Calculated properties

r2SCAN+DMFT at 600 K with a fixed double counting, paramagnetic, with an assumed rate for phonons predicts that cubic CFe3Mo3 (No. 227) has a ρ(T = 600 K) calculated within DMFT of 78 μΩ cm. Boltzmann equation in PET-OMat, on a structure that the potential relaxed and DFT didn't gives orthorhombic IrO5V (No. 62) (temperature: 300) (remark: without scattering by electrons or spins; metallic, and in good metals electrons carry most of the heat; the lattice part leaves out scattering by electrons, so may be too high) a MLIP-BTE ⟨κ_lat⟩ at 300 K of 6.24 W/(m K), a κph at 300 K along the most thermally conductive direction, from the BTE using a machine learning potential (MLP) of 7.84 W/(m K), a κL along the lowest-κ direction at 300 K (MLIP, BTE) of 3.49 W/(m K), a highest-to-lowest directional ratio of lattice thermal conductivity κl at 300 K obtained by solving the BTE with a machine learning potential (MLP) of 2.25, a κL,avg (300 K, isotopically pure, BTE, MLIP) of 6.25 W/(m K) and an a-axis lattice thermal conductivity at 300 K (BTE, machine-learned potential) of 7.84 W/(m K). r2SCAN predicts that orthorhombic B4EuRu (110) (No. 55) has a work function of 3.0 eV. r2SCAN gives tetragonal Pt2Sn (111) (No. 139) a γ_surf of 1.2 J/m^2. r2SCAN predicts that tetragonal ordered ScMg0.75Zn0.25 (No. 123) (remark: the magnetic order is undecided) has a magnetic moment per atom of 0.0 μ_B/atom. r2SCAN predicts that cubic Co13Ni16 (No. 217) has a volume per atom of 11 Å^3/atom. r2SCAN+rVV10 gives half-Heusler TiPdSn (F-43m) an E_f of -0.6 eV atom⁻¹. r2SCAN predicts that tetragonal BaGa2Rh2 (No. 139) has a crystal density of 7.73 g cm⁻³, an energy above the convex hull of competing phases of 37 meV per atom, a cohesive energy Ec of 4.43 eV atom⁻¹ and a N(EF) of 0.29 per eV per atom. r2SCAN predicts that the (10-12) surface of Ti3C2 (P-3m1) has a γ_surf of 2.0 J/m^2. DD-RSH-CAM with spin-orbit coupling gives orthorhombic BeCaO5Y2 (No. 33) a calculated Eg of 7.1 eV. linear response in r2SCAN predicts that Pd4Ga3Ge (R3) has a total EPC strength of 0.24. Boltzmann equation in r2SCAN gives tetragonal Cu4MnSe4 (No. 121) a proportion of κL due to wave-like phonon tunnelling at 300 K (Boltzmann equation, r2SCAN) of 3.14 % and an average phonon linewidth-to-frequency ratio at 300 K from the Boltzmann transport equation with r2SCAN of 3.20 %. HSE06 predicts that TaTe4I (P-1) has a calculated Eg of 0.7 eV. r2SCAN gives ZrTaSi (I4/mmm) an E_f of -0.8 eV atom⁻¹. HSE06 gives tetragonal B2C2Ca (No. 140) a phonon thermal conductivity in the direction of highest conductivity at 300 K from HSE06 Boltzmann transport calculations of 47.13 W/(m K) and an increase in lattice thermal conductivity on isotopic purification at 300 K (HSE06) of 11.9 %. r2SCAN gives LiScSeS (R3m) a volume per atom of 21 Å^3/atom. r2SCAN predicts that tetragonal Mo4Sc3 (No. 139) has a volume per atom of 19 Å^3/atom. r2SCAN predicts that hexagonal CNb2Si (No. 194) has a crystal density of 6.74 g cm⁻³, an energy above the convex hull of competing phases of 65 meV per atom, a cohesive energy Ec of 6.90 eV atom⁻¹ and a N(EF) of 0.30 per eV per atom. vdW-DF-cx gives trigonal CuRh5 (No. 164) a magnetic moment per atom of 0.0 μ_B/atom. HSE06 gives cubic cadmium indium sulfide (No. 227) a calculated Eg of 2.3 eV. In experiments on CdIn2S4 (Fd-3m), the band gap is 2.2 eV (spinel, 298 K, indirect). r2SCAN predicts that cubic aluminum fluoride (100) (No. 221) (remark: may be polar) has a γ_surf of 2.9 J/m^2. DD-r2SCANH with spin-orbit coupling predicts that rhombohedral Ga2HgSe2 (No. 166) has a minimum direct energy gap less the fundamental gap with the dielectric-dependent hybrid DD-r²SCANH of 0.05 eV. HSE06 gives monoclinic MnSe4Ti (No. 10) a calculated Eg of 0.0 eV. r2SCAN+rVV10 gives monoclinic Cs2Hg3I8 (No. 8) an E_f of -0.8 eV atom⁻¹. r2SCAN+rVV10 gives tetragonal Bi2NiPdSr (No. 129) an E_f of -0.5 eV atom⁻¹. r2SCAN predicts that tetragonal Cu2S2Sr (100) (No. 141) has an IP of 4.6 eV. HSE06 predicts that Sr2Ca2Bi2O (I4/mmm) has a calculated Eg of 1.3 eV. r2SCAN+rVV10 predicts that tetragonal AlPrSi (101) (No. 109) has a γ_surf of 1.4 J/m^2. Boltzmann equation in r2SCAN, with Mg's mass set to 65.4 predicts that ilmenite-type magnesium metagermanate (temperature: 300, grain: 20, mass of: Mg, mass: 65.4) has a r2SCAN Boltzmann-transport lattice thermal conductivity κ_lat at 300 K, averaged over x, y and z, with the mass of one element artificially changed of 15.29 W/(m K), a phonon thermal conductivity κph in the highest-κ direction at 300 K, from the Boltzmann equation with r2SCAN and a modified mass for one element of 16.00 W/(m K), a lattice thermal conductivity along the least conductive direction at 300 K (BTE, r2SCAN, one element's atomic mass modified) of 13.87 W/(m K), a κ_lat anisotropy ratio (max/min) at 300 K from the r2SCAN phonon BTE with mass substitution on a single element of 1.15, an orientationally averaged lattice thermal conductivity κl at 300 K with monoisotopic elements and mass substitution on one species (Peierls–Boltzmann equation, r2SCAN) of 15.76 W/(m K) and a mean fractional linewidth ⟨Γ/ω⟩ at T = 300 K from the phonon BTE (r2SCAN, one element assigned a different mass) of 1.30 %. r2SCAN gives ScFeCo2 (Fm-3m) a modulus of elasticity in shear of 76 GPa and a modulus of elasticity in tension of 193 GPa. r2SCAN gives monoclinic IrNi5 (No. 12) a site magnetic moment (max.) of 0.92 μB, a saturation magnetic polarisation Js of 0.84 T, a magnitude of the spin polarisation P at the Fermi energy of 71 % and an E(lowest non-FM order) − E(FM) of 55 meV per magnetic atom. r2SCAN predicts that orthorhombic Ga2Mg4Sr (010) (No. 65) has a γ_surf of 0.8 J/m^2.